DFT results

Within r2SCAN, a Ga atom (bonded to 4 O; 3.27 Å from the defect) at interstitial H (charge +1; as a hydroxyl; nearest metals Ga at 2.3 Å, Zn at 2.6 Å, Zn at 2.8 Å, Ga at 3.3 Å and In at 3.5 Å) in amorphous InGaZnO4 with a low mass density of 5.24 g cm⁻³ (remark: such values missed their lab check; a learned potential made the glass) is found to have a quadrupole coupling C_Q of ⁷¹Ga of 14.3 MHz and a field-gradient asymmetry η of 0.57.
Within optB88-vdW on rev-vdW-DF2 geometries, an ordered monolayer of the sulfonic acid C12H26O3S (R-SO3H → RSO3* + ½ H2, R = dodecyl) on pristine (100) face of TiN (coverage 4.48 molecules nm⁻², 2 per surface cell) (remark: not checked against measurements) is found to have a reaction energy per molecule (from the uncoated surface and the gas, negative if favourable) of -4.19 eV.
Within r2SCAN, the a fault with a vector of about [0.32 -0.5 0.18], which began as the Al-rich antiphase boundary on (1 0 1) with displacement vector 1/2[1 -1 0] in L12 Al3Sc (remark: not checked against measurements; it slid to another displacement vector as it relaxed) is found to have an antiphase boundary energy (at the chemical potential of elemental Al) of 0.460 J/m².
Be-doped monoclinic Hf0.5Zr0.5O2 (P21/c) with Be on 3.12% of cation sites and charge-compensating vacancies on 1.56% of O sites (fully relaxed Zr16Hf15BeO63 supercell, one special quasi-random structure) was studied in HSE06 on r2SCAN+rVV10 geometries (remark: not checked against measurements), where its energy relative to the polar Pca21 phase equals -64.5 meV per formula unit.
Within r2SCAN, O_i in a supercell of m-ZrO2(010) between TiN(001) electrode slabs with an added 5.5 O per nm² (monoclinic ZrO2 side of interface 1, 10.4 Å from the outer electrode plane, sheet density 9.2×10¹³ cm⁻²) (remark: one site in one model; the defect moves or rebonds away from this site; a lone defect's would differ; only one void was searched; not checked against measurements) is found to have a formation energy at the electrode's Fermi level (against O2 molecules) of -0.51 eV.
Within scalar-relativistic r2SCAN, a free pair of neutral magnesium and chromium atoms (lowest state found, E(AB) − E(A) − E(B)) (remark: not checked against measurements) is found to have an interaction energy (1.6 Å apart) of 6.877 eV, an interaction energy (1.8 Å apart) of 3.475 eV, an interaction energy (2 Å apart) of 1.560 eV, an interaction energy (2.2 Å apart) of 0.477 eV, an interaction energy (2.4 Å apart) of -0.103 eV and an interaction energy (2.6 Å apart) of -0.374 eV.
V_O with added F near the a-SiO2/a-InGaZnO4 interface (model 2) (2.1 Å from interface 2 on the amorphous InGaZnO4 side) was studied in r2SCAN (remark: one site in one model; a lower structure may be missing; not checked against measurements), where its binding energy (positive if bound) relative to interstitial F 7.0 Å into the amorphous InGaZnO4 (Fermi level at the VBM of amorphous InGaZnO4) equals 0.57 eV, its binding energy (positive if bound) relative to interstitial F 7.0 Å into the amorphous InGaZnO4 (Fermi level at mid-gap of amorphous InGaZnO4) equals 1.11 eV and its binding energy (positive if bound) relative to interstitial F 7.0 Å into the amorphous InGaZnO4 (Fermi level at the CBM of amorphous InGaZnO4) equals 1.11 eV.
Hf0.5Zr0.5O2 in the monoclinic P21/c phase (film constrained in plane to the (111) net of the polar phase, biaxially strained by -1%, own lowest-energy orientation, alloy modeled by one Hf16Zr16O64 SQS) was studied in r2SCAN (remark: not checked against measurements; the monoclinic phase is strongly distorted), where its mean static permittivity (at fixed strain) equals 22.9, its static permittivity normal to the film (at fixed strain, with its long axis at about 55° to the film's normal, its twofold axis at about 55° to the film's normal and the normal within its acute angle) equals 21.1, its mean optical permittivity equals 4.69, its lowest principal static permittivity (at fixed strain) equals 15.9, its middle principal static permittivity (at fixed strain) equals 22.4 and its highest principal static permittivity (at fixed strain) equals 30.4.
initially bare AlN(10-10), after replacing 2.2 N per nm² by 3 F each (0.93 nm² cell) was studied in r2SCAN+rVV10 (remark: from a provisional projection), where its mean F-Al ICOHP (added F bonded to 1 Al) equals -7.80 eV and its mean F-Al bond order ICOBI (added F bonded to 1 Al) equals 0.65.
Within PBEsol + Landauer transport, about 20 Å of melt-quenched TaN sandwiched between fcc Cu(111) contacts (lowest-energy configuration among 3 small samples, ordered bottom → top, parallel close-packed directions, leads aligned to each other) (remark: the same calculation in r2SCAN missed its lab check on sharp joins of pure metals; a learned potential made the glass) is found to have a specific resistance of 6.53 fΩ m², a mean electron reflection probability of 87.9 % and a Landauer conductance per area of 0.1346 ×10¹⁵ S/m².
The reaction aniline → NHPh* + H* (by N-H scission, opening one of the surface's Si-N bonds) on β-Si3N4(0001) with 6.0 OH/nm² and 6.0 NH/nm² (in-plane cell area 1.50 nm², pressure of the gas 10 Pa) was studied in transition-state theory on r2SCAN+rVV10 (remark: this method missed its lab check on sticking probabilities; the slab has a lower form; with estimated vibrations), where its log10 of the prefactor of the reaction from the adsorbed state in s⁻¹ (250 °C) equals 11.7 and its log10 of the rate constant of the reaction from the adsorbed state in s⁻¹ (250 °C) equals -14.8.
Within ωB97M-V//r2SCAN+rVV10, the reaction hexyne → C6H10* (in which the surface's Si-Si bond parts; hexyne = 3-hexyne) on Si(100)-(2×1), with one H on each dimer atom (1.18 nm² cell) (remark: r2SCAN+rVV10 missed its lab check on barriers) is found to have an activation barrier (from the adsorbed state) of 2.11 eV and a transition-state energy (relative to the separated reactants) of 1.66 eV.